When YSc$_{2}$InN$_{4}$ (yttrium scandium indium nitride) (R-3m) (uniaxial ε_[0001] = -3.6%, ε$_{⊥}$ = 0) is calculated with r2SCAN, the effective mass of electrons is 0.42 mₑ. When lanthanum tantalate (LaTaO$_{4}$) (P-4m2) is calculated with MS2, the effective mass of electrons is 0.84 mₑ.